Computed values

The band of the scissor of NH2 bonded to Si (3 modes per cell) at the reacting site before the step N-H* + Hf(NEtMe)4 → N-Hf(NEtMe)3* + HNEtMe on (101)-oriented alpha-cristobalite SiO2 with 4.9 surface NH2 sites per nm² (cell covering 1.6 square nanometres) was studied in PBEsol (remark: such values missed their lab check in r2SCAN+rVV10; one of several forms of this termination), where its intensity-weighted average harmonic wavenumber equals 1512 1/cm.
Within r²SCAN+rVV10, the band of the rock of GeH3 bonded to Ge (2 modes per cell) at the reacting site after the step GeH4(g) → GeH3* + H* (at neighbouring atoms of two dimers in one row (bare Ge and bare Ge)) on Si(001)-2×1 surface without adsorbates (cell covering 2.4 square nanometres) (remark: the product may have lower forms) is found to have an intensity-weighted average harmonic wavenumber of 457 1/cm and a harmonic vibrational frequency upon H-to-D isotopic substitution of 335 1/cm.
The band of the antisymmetric Si-N stretch of NH bonded to two Si (mixed with the bend of NH bonded to two Si; motion of the slab's own bonds; 9 modes per cell) on β-Si3N4(0001) with 6.0 Cl and 6.0 NH per nm² (cell covering 1.5 square nanometres) was studied in PBEsol (remark: such values missed their lab check in r2SCAN+rVV10), where its intensity-weighted average harmonic wavenumber equals 942 1/cm.
Within rev-vdW-DF2, the band of the umbrella of SiH3 bonded to O (one mode per cell) at the reacting site after the step O-H* + SiH3(NSi2H6) → O-SiH3* + disilazane on α-Al2O3(0001) (hydroxylated, bridging OH: 15.3 nm⁻²) (cell covering 1.4 square nanometres) (remark: such values missed their lab check in r2SCAN+rVV10; the product may have lower forms) is found to have a wave number (harmonic) of 1010 1/cm.